formula, case, theory, remark, "γ_surf (mean of both faces, relative to the crystal and free HCl at 0 K) [J m⁻²]", E_rel w.r.t. monoclinic P21/c bulk and HCl(g) at 0 K [meV per cation], [E(slab + n HCl) − E(bare slab) − n E(HCl)]/n [eV]
"freestanding Hf0.5Zr0.5O2 membrane with (011) faces and 8 cation layers, derived from the monoclinic P21/c polymorph", "Hf and Zr in alternate planes, with 1 HCl taken up on each face per 38 Å² cell", r2SCAN on r2SCAN+rVV10 geometries, not checked against measurements, 0.50, 147.6, -2.729